First-principles data

| compound | symmetry | functional | result |
|---|---|---|---|
| tetragonal CoFe<sub>2</sub>Pt | #123 | r2SCAN | largest atomic moment 3.36 μB; magnetisation 1.95 T; size of the spin polarisation at Fermi level 49 %; lead of parallel spins over the best other order 21 meV per magnetic atom |
| triclinic CoLa<sub>11</sub>NiSb<sub>10</sub>Te | #1 | r2SCAN | bulk modulus 59 GPa |
| Ba3CaGeN4 | Pnna | r2SCAN | volume 20.2 Å³/atom |
| triclinic FeNb<sub>2</sub>O<sub>7</sub> | #2 | r2SCAN+U+rVV10 | calculated least direct gap 1.73 eV |